aluminum orthophosphate (AlPO₄) (space group No. 5), temperature: 1200 by PET-MAD -> average linear CTE (300–1200 K, MD with a universal MLIP) -2.4 10⁻⁶/K